Calculated properties

crystal	symmetry	system	functional	remark	result
Au5Sr	No. 191	-	PBE	-	density of states within about 0.4 eV of the Fermi level 0.345 states/eV per atom
Nb2CN	No. 44	neutral N-on-C antisite defect, supercell size: 32 atoms	PBE	-	density of states within about 0.4 eV of the Fermi level 0.470 states/eV per atom
Re2N	No. 194	neutral B at an interstitial site, supercell size: 24 atoms	r2SCAN	-	density of states within about 0.4 eV of the Fermi level 0.369 states/eV per atom
Zr2CN	No. 123	substitutional Hf impurity at the Zr site (next to 5 C and 1 N), 16.7% Hf doping	TPSS	-	density of states within about 0.4 eV of the Fermi level 0.251 states/eV per atom
MoTiS2Se2	No. 187	neutral Mo-on-Ti antisite defect, supercell size: 24 atoms	r2SCAN+D3(BJ)	-	density of states within about 0.4 eV of the Fermi level 0.396 states/eV per atom
InCdSc6	No. 187	neutral C at an interstitial site, supercell size: 24 atoms	PBEsol	doubtful	density of states within about 0.4 eV of the Fermi level 1.163 states/eV per atom
MoTiN	No. 119	substitutional C impurity at the N site (next to 2 Mo and 4 Ti), biaxial ε_∥ = +0.8% on (001), 25% C	r2SCAN	-	density of states within about 0.4 eV of the Fermi level 0.568 states/eV per atom
V2Co3Si4	No. 164	-	PBEsol	-	density of states within about 0.4 eV of the Fermi level 0.486 states/eV per atom
NbWS4	P-6m2	P substituting for S (next to 3 W), 6.25% P	PBE+D3(BJ)	doubtful	density of states within about 0.4 eV of the Fermi level 0.468 states/eV per atom
Ni5Co4Fe3	No. 6	substitutional Au impurity at the Ni site (site 5 of 5), 10% Au doping	PBEsol	-	density of states within about 0.4 eV of the Fermi level 0.874 states/eV per atom; spin polarisation near the Fermi level -47.66 %; net spin moment of the cell 33.98 μB; largest spin moment on one atom 2.713 μB
Zr2CS MAX phase	P63/mmc	-	LDA	-	density of states within about 0.4 eV of the Fermi level 0.212 states/eV per atom
NiCoFe	No. 44	-	PBE	-	density of states within about 0.4 eV of the Fermi level 1.083 states/eV per atom; spin polarisation near the Fermi level -50.79 %; largest spin moment on one atom 2.492 μB
TaWSe4	P-6m2	Nb substituting for Ta, 1 in 4	PBE+D3(BJ)	-	density of states within about 0.4 eV of the Fermi level 0.366 states/eV per atom
Sc3ThAs4	No. 221	substitutional Ta impurity at the Th site, 1/4 substitution	r2SCAN	-	density of states within about 0.4 eV of the Fermi level 0.270 states/eV per atom
Ge3Si2C	No. 156	neutral C-on-Si antisite defect (site 1 of 2), supercell size: 24 atoms	r2SCAN	-	density of states within about 0.4 eV of the Fermi level 0.095 states/eV per atom
Pt	No. 225	Ni on a lattice site, 12.5% Ni doping	WC	-	density of states within about 0.4 eV of the Fermi level 1.472 states/eV per atom; spin polarisation near the Fermi level -22.04 %; largest spin moment on one atom 0.913 μB
AuHf2	No. 139	neutral H at an interstitial site, (001)-oriented, in-plane biaxial strain of -0.75%, supercell size 27 atoms	r2SCAN	-	density of states within about 0.4 eV of the Fermi level 0.436 states/eV per atom
TiZrSiGe	No. 6	-	PBEsol	-	density of states within about 0.4 eV of the Fermi level 0.407 states/eV per atom
Nb2CSn MAX phase	-	-	PBEsol	-	density of states within about 0.4 eV of the Fermi level 0.484 states/eV per atom
TiHfN	No. 65	neutral Ti-on-Hf antisite defect, supercell size: 24 atoms	MS2	-	density of states within about 0.4 eV of the Fermi level 0.482 states/eV per atom
TiZrGe2Si2	No. 5	substitutional Al impurity at the Si site (10-fold site), 25% Al doping	LDA	-	density of states within about 0.4 eV of the Fermi level 0.439 states/eV per atom
ZrHf2Y	No. 187	-	LAK	-	density of states within about 0.4 eV of the Fermi level 0.801 states/eV per atom
Al2Li3	No. 166	-	PW91	-	density of states within about 0.4 eV of the Fermi level 0.194 states/eV per atom
ordered Zr0.5Ti0.5Si	No. 6	substitutional Ta impurity at the Ti site (site 3 of 4), 25% Ta doping	PBEsol	doubtful: the average over energy may be far from the value at the Fermi level itself, and can even change the other way	density of states within about 0.4 eV of the Fermi level 0.375 states/eV per atom